DFT results

Task: estimate the HSE06 hybrid DFT result for an I-on-Te substitution (ITe) in ScSiTe3 (P-31m).
Answer: ε(+1/0) − Ev 1.19 eV and Ec − ε(+1/0) 0.05 eV

Q: What does r2SCAN with HSE06 band edges give for interstitial Hf (Hf_i) in Zr3HfO8 (I-42m) (under the most favorable growth conditions for the defect) (remark: further charges may be stable)?
A: The defect formation energy E^f for a mid-gap Fermi level is -0.52 eV.

Task: estimate the r2SCAN meta-GGA result for the (100) facet of NiTaGe (Pnma) (Ta-terminated, with Ni beneath).
Answer: average surface stress (fxx + fyy)/2 (positive in tension) -0.6 N/m

Task: estimate the r2SCAN+rVV10 result for the (11-20) facet of InZnAsTe (R3m) (InZnAsTe-terminated, with InZnAsTe beneath, from the bulk band edges).
Answer: ionisation energy 5.2 eV